Simulation summary

According to r2SCAN, an O atom (bonded to 2 In and 2 Zn; 2.60 Å from the defect) at interstitial H (charge -1; as a hydroxyl; nearest metals Zn at 2.5 Å, Zn at 2.7 Å, In at 2.7 Å, In at 3.0 Å and In at 3.0 Å) in amorphous indium zinc oxide with an atomic In:Zn ratio of 2:1 (remark: not checked against measurements; a learned potential made the glass; the structure isn't a minimum in HSE06; it may ionize in a larger cell; metals trap two of the electrons, and in HSE06 such forms are almost never as stable as charge +1; includes a lasting rearrangement of the glass; without the cell's charged background, about 0.2 eV higher per unit of positive charge; with the core hole its sign may differ) has an O 1s binding energy shift without final-state effects, relative to the O average in the defect-free film of -0.02 eV and a defect-induced initial-state shift in the O 1s binding energy of the same atom of 0.17 eV.

At the r2SCAN level, substitutional Al on the Si site at the Si-core vacancy-type Frank partial in SiC [P6<sub>3</sub>mc] (4H polytype, b = 1/4[0001], u = ⟨11-20⟩, stacking-fault plane (0001), lowest-energy core model found, linear defect density 1 per 12.3 Å) shows a d<sub>min</sub>(Al–X) in bulk, X = any neighboring atom, charge state -1 of 1.97 Å and a q_Löwdin(Al), bulk, defect charge -1 of 0.83 e.

According to HSE06, interstitial C near the SiO<sub>2</sub> interfaces with the +c and −c polar faces of 4H-SiC (interface model 3) (a-SiO<sub>2</sub> on 4H-SiC(000-1) (carbon face), 0.6 Å from interface 2 into the amorphous layer, 1 C + 1 O neighbours for q = +2, 1 C + 1 H + 1 O + 1 Si neighbours for q = -2) (remark: one site in one model; includes a wider rearrangement of the stack; the defect moves or rebonds away from this site; a charge may be bound only by the small cell; this method missed its lab check) has a U_eff = E(q+1) + E(q−1) − 2E(q) at q = -1 of -0.91 eV.

According to PBEsol on rescaled r2SCAN geometries, an unsupported nanowire of diameter 0.92 nm with its axis along [001], made of HfSi<sub>2</sub> [Cmcm] (15-atom Hf<sub>5</sub>Si<sub>10</sub> repeat unit, axial transport at 300 K) (remark: not checked against measurements; partly reconstructed from the ideal cut) has a Sharvin conductance at a Fermi-level offset of -0.2 eV of 3.64 G₀, a Sharvin conductance at a Fermi-level offset of -0.1 eV of 3.02 G₀, a Sharvin conductance at a Fermi-level offset of +0.1 eV of 2.72 G₀ and a Sharvin conductance at a Fermi-level offset of +0.2 eV of 2.73 G₀.

At the r2SCAN-D4//ωB97X-D3(BJ) level, the gas-phase ion-pair formation e⁻ + BMe2Ph → BMe2⁺ + Ph⁻ + e⁻ (remark: not checked against measurements) shows a thermochemical onset at 0 K of 9.85 eV.

At the r2SCAN with semicore states level, a Zn atom (bonded to 5 O at 2.01 to 2.16 Å) in amorphous mixed oxide of indium, gallium and zinc in the atomic proportions 2:1:2 (quenched structure 5, no defects) (remark: such values missed their lab check; a learned potential made the glass) shows a zinc-67 quadrupolar coupling C_Q of 17.5 MHz.

At the transition-state theory on r2SCAN+rVV10 level, the reaction O-H* + TiI4 → O-TiI3* + HI (first ligand exchange) on hydroxylated anatase TiO2(001), with 4.7 terminal OH per nm² (1.28 nm² cell) (remark: this method missed its lab check on barriers; a lower path may exist; the products lie above the transition state; the saddle may be that of another motion) shows a log10 k (s⁻¹) for barrier crossing starting from an intermediate, 400 °C of 5.6.

At the r2SCAN+rVV10 level, Nb_6 on OH-covered monoclinic HfO<sub>2</sub>(-111) (terminal OH: 2.3 nm⁻², bridging OH: 2.3 nm⁻²) (lowest-energy geometry found, no chemical reaction with the support) (remark: this method missed its lab check; rests on an intact structure that is metastable against reacting with the surface; the program warned about an electronic state) shows an island binding energy per atom with respect to well-separated adatoms (> 0 if bound) of 1.87 eV, an energy to remove one atom from the cluster as an isolated adatom of 2.21 eV, a per-atom energy with the bulk metal as zero of 2.10 eV, a cluster binding energy per atom with respect to atoms in vacuum (> 0 if bound) of 4.66 eV, an energy cost of dividing into two surface-bound clusters with 4 and 2 atoms of 2.74 eV and an energy cost of dividing into two surface-bound clusters with 3 and 3 atoms of 3.63 eV.